First-principles data

- gas-phase reaction Ru(tmm)(CO)2 + SiH3NHSiH3 → RuH(N(SiH3)2)(tmm)(CO)2, second reactant: a molecular model of an imide bridge; surface modeled: silicon nitride; tmm: trimethylenemethane: PW6B95-D3(BJ)//ωB97X-D3(BJ) (remark: not checked against measurements) 298 K activation enthalpy for the triplet channel measured from the separated-reactant asymptote 226.2 kJ/mol
- the gas-phase oxidative addition Rh(acac) + CH4 → RhH(acac)(CH3), acac: acetylacetonate: r²SCAN-D4//ωB97X-D3(BJ) (remark: the same calculation in ωB97M-V missed its lab check on activation energies; a ground state's spin is unsure) enthalpy of activation at 298 K (singlet pathway, from separated reactants) -59.7 kJ/mol
- the gas-phase reaction Sb(NiPr2)3 → SbH(NiPr2)2 + iPrN=CMe2: r²SCAN-D4//PBE0-D3(BJ) (remark: not checked against measurements) Δ‡H at 298 K (one step) 195.8 kJ/mol
- gas-phase reaction ZnCl(OiPr) → ZnCl(OH) + propene: r²SCAN-D4//PBE0-D3(BJ) (remark: not checked against measurements) Δ‡H at 298 K (one step) 227.3 kJ/mol
- gas-phase reaction AlMeCl2 + H2O → AlMeCl(OH) + HCl: CCSD(T)//ωB97M-V (remark: not checked against measurements; the saddle lies below the separated products; the reactants first form a complex; the barrier from the reactants' complex may be much higher) ΔH^‡ at 298 K for one step, referenced to isolated reactants -8.1 kJ/mol
- the gas-phase protolysis WO2Cl2 + N2H4 → WO2(NH2NH)Cl + HCl: r²SCAN-D4//ωB97X-D3(BJ) (remark: the same calculation in ωB97M-V missed its lab check on activation energies; the saddle lies below the separated products) enthalpy of activation at 298 K (singlet pathway, from separated reactants) -0.8 kJ/mol
- gas-phase ligand-exchange reaction SiCl(CH3)3 + AlCl3 → SiCl2(CH3)2 + Al(CH3)Cl2: CCSD(T)//ωB97X-D3(BJ) (remark: not checked against measurements) enthalpy of activation at 298 K (singlet pathway, from separated reactants) 142.0 kJ/mol
- gas-phase reaction In(tBu)3 → InH(tBu)2 + Me2C=CH2: PBE0-D3(BJ) (remark: not checked against measurements) Δ‡H at 298 K (one step) 144.3 kJ/mol, Δ‡S (one step, 298 K, 1 bar) -11 J/(mol K)
- gas-phase reaction Si(CH3)3(N(CH3)2) + SiH3OH → Si(CH3)3(OSiH3) + HN(CH3)2, second reactant: a molecular model of a lone silanol, in its smallest model; surface modeled: silica: ωB97M-V//ωB97X-D3(BJ) (remark: not checked against measurements) enthalpy of activation at 298 K (singlet pathway, from separated reactants) 40.8 kJ/mol
- the gas-phase abstraction Si(CH3)3(N(CH3)2) + H → Si(CH3)3(N(CH2)(CH3)) + H2: r²SCAN-D4//ωB97X-D3(BJ) (remark: the same calculation in ωB97M-V missed its lab check on activation energies) Δ‡H at 298 K (doublet PES, referenced to separated reactants) -22.3 kJ/mol
- gas-phase reaction cyclo[CH(SiI3)CHCHCHCH] → cyclo[C(SiI2)CHCHCHCH] + HI: PBE0-D3(BJ) (remark: the same calculation in ωB97M-V missed its lab check on main-group barriers; the saddle lies below the separated products) one-step enthalpy of activation, 298 K 256.3 kJ/mol, ΔS‡ at 298 K and 1 bar for one step 7 J/(mol K)
- the gas-phase reaction BiH2Ph → BiH + C6H6: ωB97M-V//PBE0-D3(BJ) (remark: not checked against measurements; the products need a change of spin) Δ‡H at 298 K (one step) 125.1 kJ/mol, Gibbs free energy of activation at 298 K and 1 bar (one step) 128 kJ/mol, Gibbs free energy of activation at 500 K and 1 bar (one step) 129 kJ/mol, Gibbs free energy of activation at 700 K and 1 bar (one step) 130 kJ/mol
- gas-phase reaction BiMe3 + HF → BiMe2F + CH4: ωB97M(2)//PBE0-D3(BJ) (remark: not checked against measurements; the barrier from the reactants' complex may be much higher) ΔH^‡ at 298 K for one step, referenced to isolated reactants 102.9 kJ/mol
- gas-phase reaction Ti(CH3CH(CH3)O)4 → TiH(CH3CH(CH3)O)3 + CH3C(CH3)O: PBE0-D3(BJ) (remark: the same calculation in ωB97M-V missed its lab check on main-group barriers; the saddle lies below the separated products) one-step enthalpy of activation, 298 K 195.9 kJ/mol, ΔS‡ at 298 K and 1 bar for one step 2 J/(mol K)
- gas-phase reaction SeH(OSiMe3) → Se + SiMe3(OH): ωB97M-V//PBE0-D3(BJ) (remark: not checked against measurements; the products need a change of spin) Δ‡H at 298 K (one step) 172.2 kJ/mol, Gibbs free energy of activation at 298 K and 1 bar (one step) 173 kJ/mol, Gibbs free energy of activation at 500 K and 1 bar (one step) 174 kJ/mol, Gibbs free energy of activation at 700 K and 1 bar (one step) 176 kJ/mol
- gas-phase reaction Sc(OMe)3 + H2O → Sc(OH)(OMe)2 + MeOH: ωB97M-V//PBE0-D3(BJ) (remark: not checked against measurements; the saddle lies below the separated products; the reactants first form a complex; the barrier from the reactants' complex may be much higher) ΔH^‡ at 298 K for one step, referenced to isolated reactants -67.5 kJ/mol, Gibbs free energy of activation at 298 K and 1 bar (one step, relative to separated reactants) -19 kJ/mol, Gibbs free energy of activation at 500 K and 1 bar (one step, relative to separated reactants) 15 kJ/mol, Gibbs free energy of activation at 700 K and 1 bar (one step, relative to separated reactants) 48 kJ/mol